When an O atom (bonded to 1 In, 1 Ga and 1 Zn; to 2 In, 1 Ga and 1 Zn without the defect; 3.79 Å from the defect) at interstitial H (charge +1; as a hydroxyl; nearest metals Zn at 2.5 Å, Ga at 2.5 Å, In at 2.6 Å, Zn at 2.6 Å and In at 2.9 Å) in InGaZnO4 in the amorphous phase is calculated with r2SCAN meta-GGA (remark: such values missed their lab check; a learned potential made the glass; includes a lasting rearrangement of the glass), the oxygen-17 quadrupolar coupling C_Q is -2.56 MHz and the quadrupole asymmetry parameter η is 0.63.
When an O atom (bonded to 2 In and 2 Zn at 2.07 to 2.24 Å) in amorphous In-Ga-Zn oxide (In:Ga:Zn = 5:1:6) (defect-free, quenched sample 4) is calculated with LAK on r2SCAN geometries (remark: such values missed their lab check; a learned potential made the glass), the oxygen-17 quadrupolar coupling C_Q is -3.57 MHz.
When an O atom (bonded to 3 In and 2 Zn at 2.04 to 2.40 Å) in amorphous ternary oxide containing indium and zinc in a mole ratio of 1 to 5 (defect-free, quenched sample 2) is calculated with r2SCAN meta-GGA (remark: such values missed their lab check; a learned potential made the glass), the oxygen-17 quadrupolar coupling C_Q is 2.41 MHz and the quadrupole asymmetry parameter η is 0.55.
We ran LAK on r2SCAN geometries on an O atom (bonded to 1 In and 2 Ga; 2.77 Å from the defect) at an O vacancy holding two H (charge +2; as one H on metal and a hydroxyl; the missing O was bonded to 2 In, 1 Ga and 1 Zn; nearest metals In at 2.0 Å, In at 2.2 Å, Ga at 2.2 Å, Zn at 2.9 Å and Ga at 3.4 Å) in amorphous In-Ga-Zn-O (In:Ga:Zn = 3:1:2) (remark: such values missed their lab check; a learned potential made the glass) and found that its oxygen-17 quadrupolar coupling C_Q is 5.03 MHz.
When an O atom (bonded to 2 In and 2 Zn; 3.23 Å from the defect) at interstitial H (charge -1; as a hydroxyl; nearest metals Zn at 2.4 Å, Zn at 2.5 Å, In at 2.5 Å, In at 2.9 Å and In at 3.3 Å) in amorphous In-Ga-Zn-O (In:Ga:Zn = 5:1:3) is calculated with LAK on r2SCAN geometries (remark: such values missed their lab check; a learned potential made the glass; it may ionize in a larger cell; metals trap two of the electrons, and in HSE06 such forms are almost never as stable as charge +1; includes a lasting rearrangement of the glass), the oxygen-17 quadrupolar coupling C_Q is -2.71 MHz.
When an O atom (bonded to 2 In and 2 Zn at 1.91 to 2.16 Å) in amorphous In-Ga-Zn-O (In:Ga:Zn = 2:1:2) (defect-free, quenched sample 3) is calculated with r2SCAN meta-GGA (remark: such values missed their lab check; a learned potential made the glass), the oxygen-17 quadrupolar coupling C_Q is 2.60 MHz and the quadrupole asymmetry parameter η is 0.68.